{"formula": "a free-standing (100) film of 8 cation layers cut from rock salt (Fm-3m) MgO", "case": "2×2 cell, with 2 H2O taken up on each face per 35 Å² cell", "xc": "r²SCAN+rVV10", "remark": "not checked against measurements", "energy relative to the bulk rock salt (Fm-3m) phase and free H2O at 0 K [meV per cation]": 73.3}